Computed values

Compound  Symmetry  Case  Method  Peak thermoelectric power factor per relaxation time at 300 K [×10¹⁰ W/(m K² s)]  Peak thermoelectric power factor per relaxation time at 600 K [×10¹⁰ W/(m K² s)]  Peak thermoelectric power factor per relaxation time at 900 K [×10¹⁰ W/(m K² s)]
MgCdSe2  Pmc21  holes  HSE06+SOC  7.1  19  33